Calculations on RbIn2TlSe4 [P-6m2] with rSCAN yield a hole effective mass mh* harmonically averaged over directions of 0.782 m0.
Calculations on SrCa3Ti4O12 [Amm2] with PBEsol yield a hole effective mass mh* harmonically averaged over directions of 1.584 m0.
Calculations on InAl5As3P3 [P3m1] (-1.5% uniaxial strain along [11-20]) with PBEsol yield a hole effective mass mh* harmonically averaged over directions of 0.276 m0, an energy relative to the unstrained structure of 1.732 meV per atom and a uniaxial stress (+ tensile, − compressive) of -1.642 GPa.
With PBEsol, we obtain for Ga2 Hf2 O7 [#12] a hole effective mass mh* harmonically averaged over directions of 1.725 m0.
Calculations on Li7 O6 Ta1 [#146] (under +4.5% shear between [11-20] and [1-100]) with LMBJ (remark: doubtful) yield a hole effective mass mh* harmonically averaged over directions of 5.491 m0.
Calculations on Ge1 N8 Si2 Zr3 [#8] (at 10 GPa) with SCAN+rVV10 yield a hole effective mass mh* harmonically averaged over directions of 0.795 m0.
With PBEsol, we obtain for Au1 K3 Na2 O2 Te1 [#115] (biaxial ε∥ = +2%, (001) plane) a hole effective mass mh* harmonically averaged over directions of 1.448 m0, an energy relative to the unstrained structure of 3.139 meV per atom and an average in-plane stress (tensile positive) of 0.987 GPa.
With HSE06, we obtain for ordered Rb1.5KLi0.5As [#166] (remark: doubtful) a hole effective mass mh* harmonically averaged over directions of 2.480 m0.
Calculations on Pb2 S1 Se2 Sn1 [#164] with r2SCAN (remark: doubtful: the gap is so narrow that the bands may be inverted) yield a hole effective mass mh* harmonically averaged over directions of 0.100 m0.
Calculations on Al2 Lu1 O6 Y1 [#164] (+2% strain along the [1-100] axis, no transverse cell relaxation) with PBEsol yield a hole effective mass mh* harmonically averaged over directions of 1.209 m0, an energy relative to the unstrained structure of 3.494 meV per atom and a uniaxial stress (+ tensile, − compressive) of 5.213 GPa.
With LDA, we obtain for Al4 Cd1 Sb4 Se1 [#160] (uniaxial [11-20] strain of -2.4%) a hole effective mass mh* harmonically averaged over directions of 0.179 m0.
With r2SCAN, we obtain for Li3 S3 Sb1 [#148] a hole effective mass mh* harmonically averaged over directions of 0.826 m0.
With HSE06+D3(BJ), we obtain for As1 B1 Cl5 Ge1 H3 Si1 [#11] (at 1 GPa) (remark: doubtful) a hole effective mass mh* harmonically averaged over directions of 1.599 m0.
Calculations on Be1 Se1 Te2 Zn2 [#44] with PBEsol (remark: doubtful) yield a hole effective mass mh* harmonically averaged over directions of 0.256 m0.
With MGGAC, we obtain for Cs3 H1 O4 S1 [#215] (same cell size and shape as Cs3SO4F) a hole effective mass mh* harmonically averaged over directions of 0.650 m0.
With r2SCAN, we obtain for Ge1 O4 Sc2 [#227] a hole effective mass mh* harmonically averaged over directions of 1.178 m0.